With PBEsol, we obtain for monoclinic Ag3Sb11 [Cm] a calculated smallest direct gap of 0.456 eV.
Calculations on rhombohedral RaBaSe2 [R-3m] with HSE06 yield a calculated smallest direct gap of 3.096 eV.
With HSE06, we obtain for cubic Ba4Zr3PbO12 [Im-3m] ([111] axis strained uniaxially by +0.8%) a calculated smallest direct gap of 3.991 eV, an energy relative to the unstrained cell of 0.644 meV/atom and a uniaxial stress, positive in tension of 1.729 GPa.
With WC, we obtain for rhombohedral CsRbSn2O3 [R-3m] a calculated smallest direct gap of 1.068 eV.